Crystal	Space group	System	Functional	Remark	Result
titanium carbosilicide	P6_3/mmc	Os-for-Ti substitution (Os_Ti), most stable of the symmetry-inequivalent sites	optB86b-vdW on r2SCAN geometries	not checked against measurements	heat of solution of osmium (references: bulk Os and bulk Ti) 2.17 eV
the reaction Al(N(CH3)2)(Me-amd)* → Al(Me-amd)* + N(CH3)2* on Al-terminated NiAl(100)	-	Me-amd: N,N'-dimethylacetamidinate	harmonic transition-state theory on r2SCAN+rVV10//rev-vdW-DF2	the same calculation in rev-vdW-DF2 missed its lab check on barriers	log10 kf(200 °C) in s⁻¹ 1.9; log10 kf(300 °C) in s⁻¹ 3.9; log10 kf(400 °C) in s⁻¹ 5.4; base-10 logarithm of the per-site reverse rate constant in s⁻¹ at 300 °C and unit coverages 2.0
cobalt disilicide	Fm-3m	diffusion of interstitial Be	optB86b-vdW on r2SCAN geometries	not checked against measurements	Em (3D) 2.16 eV; formation energy of the highest transition state for Be migration, referenced to bulk Be 2.87 eV
Co diffusion along the Σ19 (331)[1-10] symmetric tilt grain boundary in fcc Cu	-	-	DFT (PBEsol)	the same calculation in r2SCAN missed its lab check	energy of the segregated solute minus that at its most stable site in bulk Cu 0.00 eV